Simulation summary

At the AFQMC on cohesion (with the RPA's size correction) level, cubic PbTiO3 (Pm-3m) shows a cohesive energy from auxiliary-field quantum Monte Carlo of 5.64 eV per atom and a proportion of the cohesion energy arising from correlation effects of 47 %.
According to AFQMC on cohesion (with the RPA's size correction), O2SSc2 (P6_3/mmc, #194) has a cohesive energy from auxiliary-field quantum Monte Carlo of 6.62 eV per atom and a proportion of the cohesion energy arising from correlation effects of 31 %.